amorphous HfO2 with 6.7 OH per nm², reaction HfCl4 → HfCl3* + Cl* at a full inhibitor layer of methanethiol (bound by MeSH + OH* → CH3S* + H2O; 3.3 per nm²), 1.19 nm² cell by optB88-vdW//r2SCAN+rVV10 (remark: not checked against measurements; one patch of a glass that a learned potential made) -> reaction energy (from the separated reactants to the adsorbed products) -1.30 eV